When a dilute V solute in D03 WTa3 is calculated with r²SCAN, the enthalpy of solution of V is -0.08 eV, the solution energy of V referenced to its chemical potential at saturation is 0.19 eV and the volume change per V solute atom is -3.0 Å^3.
When a dilute V solute in hafnium titanium carbide (HfTi5C5) (C2/m) is calculated with r²SCAN, the enthalpy of solution of V is 0.21 eV, the solution energy of V referenced to its chemical potential at saturation is 0.26 eV and the volume change per V solute atom is -2.9 Å^3.
We ran r²SCAN on a dilute V solute in Ti4CN3 (R-3m) and found that its enthalpy of solution of V is -0.86 eV, its solution energy of V referenced to its chemical potential at saturation is 0.35 eV and its volume change per V solute atom is -1.9 Å^3.
We ran r²SCAN on a dilute V solute in intermetallic Fe3Co (P4/mmm) and found that its enthalpy of solution of V is -0.39 eV, its solution energy of V referenced to its chemical potential at saturation is 0.10 eV and its volume change per V solute atom is 2.5 Å^3.
We ran r²SCAN on a dilute V solute in niobium silicide (NbSi) (Cmcm) and found that its enthalpy of solution of V is -0.46 eV, its solution energy of V referenced to its chemical potential at saturation is 0.51 eV and its volume change per V solute atom is -3.1 Å^3.
We ran r²SCAN on a dilute V solute in niobium molybdenum carbide (Nb2Mo2C3) (C2/m) and found that its enthalpy of solution of V is -1.00 eV, its solution energy of V referenced to its chemical potential at saturation is 0.02 eV and its volume change per V solute atom is -2.2 Å^3.
We ran r²SCAN on a dilute V solute in intermetallic Ta5Au (Cmmm) and found that its enthalpy of solution of V is -0.35 eV, its solution energy of V referenced to its chemical potential at saturation is -0.16 eV and its volume change per V solute atom is -2.9 Å^3.
When a dilute V solute in alpha-pentatantalum trisilicide is calculated with PBEsol, the enthalpy of solution of V is -0.99 eV, the solution energy of V referenced to its chemical potential at saturation is 0.19 eV and the volume change per V solute atom is -5.0 Å^3.
We ran r²SCAN on a dilute V solute in Ti3SiN (Cmcm) and found that its enthalpy of solution of V is -0.22 eV, its solution energy of V referenced to its chemical potential at saturation is 0.34 eV and its volume change per V solute atom is -3.3 Å^3.
When a dilute V solute in intermetallic Co25Ni4 (I-43m) is calculated with r²SCAN, the enthalpy of solution of V is -0.49 eV, the solution energy of V referenced to its chemical potential at saturation is 0.15 eV and the volume change per V solute atom is 1.9 Å^3.